ordered W0.5Mo0.5GeSi [No. 123], neutral Si_{Mo} defect, 24-atom supercell
functional: HSE06
density of states within about 0.4 eV of the Fermi energy: 0.253 states/eV per atom

Mg3Ni4P4 [C2/m], neutral B interstitial, 33-atom cell
functional: SOGGA
density of states within about 0.4 eV of the Fermi energy: 0.398 states/eV per atom

intermetallic Hf2Mn3Ga [No. 166], Zr_{Hf} defect, 1/8 substitution
functional: HSE06
density of states within about 0.4 eV of the Fermi energy: 0.537 states/eV per atom

TiMo2VS8 [P3m1]
functional: rVV10
density of states within about 0.4 eV of the Fermi energy: 0.255 states/eV per atom
spin polarization around the Fermi energy: -19.76 %
largest single-site spin moment (m_max): 0.816 μB

intermetallic CoPt6In [No. 47], Pd_{Co} defect, 1/4 substitution
functional: PBEsol
density of states within about 0.4 eV of the Fermi energy: 1.029 states/eV per atom
spin polarization around the Fermi energy: -6.12 %
total spin magnetic moment of the cell: 2.705 μB
largest single-site spin moment (m_max): 2.163 μB

intermetallic Ba2Pt3PdZn4 [No. 115], neutral V_{Zn} defect (site 2 of 3), 30-atom supercell
functional: HSE06
density of states within about 0.4 eV of the Fermi energy: 0.248 states/eV per atom

intermetallic WPt14Pd [No. 123], neutral Pd_{Pt} defect (site 3 of 5), 32-atom supercell
functional: r2SCAN
density of states within about 0.4 eV of the Fermi energy: 1.162 states/eV per atom

titanium tungsten aluminum carbide Ti3W3Al2C4 [No. 156]
functional: optB88-vdW
density of states within about 0.4 eV of the Fermi energy: 0.464 states/eV per atom

intermetallic TiNb3Mo2Al4 [No. 1]
functional: r2SCAN
density of states within about 0.4 eV of the Fermi energy: 0.681 states/eV per atom
energy relative to the composition-weighted average of Ti2MoAl2 and Nb2MoAl2 in their C2/m forms: 0.447 meV atom⁻¹

strontium iridium rhodium antimonide Sr2IrRh4Sb3 [No. 115], neutral V_{Rh} defect (site 1 of 3), 30-atom supercell
functional: HISS
density of states within about 0.4 eV of the Fermi energy: 0.473 states/eV per atom

intermetallic Ti3Nb13 [No. 38], Hf_{Ti} defect (next to 12 Nb and 2 Ti), 1/6 substitution
functional: r2SCAN
density of states within about 0.4 eV of the Fermi energy: 1.396 states/eV per atom

Sn4Cd5PbSe2Te8 [Amm2]
functional: r2SCAN
density of states within about 0.4 eV of the Fermi energy: 0.165 states/eV per atom

Rh4CuNi3Al4 [Amm2]
functional: PBEsol
density of states within about 0.4 eV of the Fermi energy: 0.672 states/eV per atom
energy relative to the composition-weighted average of RhCuAl and RhNiAl in their Fmmm forms: 9.197 meV atom⁻¹

intermetallic LaIrAl2 [No. 160]
functional: r2SCAN
density of states within about 0.4 eV of the Fermi energy: 0.640 states/eV per atom

intermetallic Sc2RuZn4 [No. 129]
functional: r2SCAN+rVV10
density of states within about 0.4 eV of the Fermi energy: 0.237 states/eV per atom

intermetallic PtAu2Zn [No. 123], neutral V_{Au} defect, 32-atom supercell
functional: PBEsol
density of states within about 0.4 eV of the Fermi energy: 0.222 states/eV per atom